We ran r2SCAN+rVV10 with HSE06 band edges on Ti₅Si₃(101̄0) [P6₃/mcm]/Ca₂SiO₄(010) [Pnma] (remark: this method failed a lab check: a barrier's change between two metals on one substrate) and found that its electron barrier height is 0.69 eV and its hole barrier height is 5.24 eV. When a LaPt₅ contact to InAlAs₂(001) is calculated with r2SCAN with HSE06 band edges (remark: this method failed its lab check), the electron barrier height is 0.49 eV and the hole barrier height is 0.87 eV. When a film of CuAu(101) on GaN(101̄0) is calculated with r2SCAN+rVV10 with HSE06 band edges, the electron barrier height is 1.65 eV. We ran r2SCAN with HSE06 band edges on a TiNi₂Ga contact to α-Ga₂O₃(0001) (remark: this method failed its lab check) and found that its electron barrier height is 0.61 eV and its hole barrier height is 4.02 eV. When a film of Rh(111) on corundum-structured In₂O₃(011̄2) is calculated with r2SCAN+rVV10 with HSE06 band edges, the electron barrier height is 0.10 eV. When GdSb(100) [Fm3̄m]/MgSe(100) [Fm3̄m] is calculated with r2SCAN+rVV10 with HSE06 band edges (remark: this method failed a lab check: a barrier's change between two metals on one substrate; 4f levels left out), the electron barrier height is 0.90 eV and the hole barrier height is 1.64 eV. When an YZn contact to Si(111) is calculated with r2SCAN with HSE06 band edges (remark: this method failed its lab check), the electron barrier height is 0.22 eV and the hole barrier height is 0.90 eV. We ran r2SCAN+rVV10 with HSE06 band edges on Pm-3m TmAu(110) on P21/c La2SiO5(100) (remark: this method failed a lab check: a barrier's change between two metals on one substrate; 4f levels left out) and found that its electron barrier height is 1.61 eV and its hole barrier height is 4.63 eV. When a RuAl contact to AlGaAs₂(001) is calculated with r2SCAN with HSE06 band edges (remark: this method failed a lab check: a barrier's change between two contacts on one III–V crystal; this method failed a lab check: a barrier's change between two nitrides or other such compounds on Si or Ge), the electron barrier height is 1.08 eV and the hole barrier height is 0.66 eV. When Pm-3m VRh3(100) on Pm-3m PbTiO3(100) is calculated with r2SCAN+rVV10 with HSE06 band edges (remark: this method failed a lab check: a barrier's change between two metals on one substrate), the electron barrier height is 0.30 eV and the hole barrier height is 2.40 eV. We ran r2SCAN with HSE06 band edges on a MoNi₃ contact to 6H-SiC(0001) (remark: this method failed its lab check) and found that its electron barrier height is 1.22 eV and its hole barrier height is 1.69 eV. When Fm-3m YP(100) on Pca21 Bi2MoO6(110) is calculated with r2SCAN+rVV10 with HSE06 band edges (remark: this method failed a lab check: a barrier's change between two metals on one substrate), the electron barrier height is 0.20 eV and the hole barrier height is 2.85 eV.